| Crystal | Symmetry | Functional | Result | lab value |
|---|---|---|---|---|
| CuGeAsSe | R3m | r²SCAN+rVV10 | density 5.61 g/cm³; energy above competing phases -4 meV/atom; cohesive energy 3.67 eV/atom; states at Fermi level 0.12 per eV per atom | - |
| alpha-lithium aluminium oxide | R$\bar{3}$m | r²SCAN | density 3.43 g/cm³; energy above competing phases -86 meV/atom; cohesive energy 5.68 eV/atom | density 3.401 g/cm³ (α) |
| Tl$_2$Cu$_2$Hf$_3$Se$_8$ | C2/m | r²SCAN | density 7.58 g/cm³; energy above competing phases -1 meV/atom; cohesive energy 4.54 eV/atom | - |
| Y$_2$Co$_{17}$ | R$\bar{3}$m | r²SCAN | density 8.21 g/cm³; energy above competing phases 0 meV/atom; cohesive energy 4.73 eV/atom; states at Fermi level 0.89 per eV per atom | Y2Co17 (phase not stated): density 8.03 g/cm³ |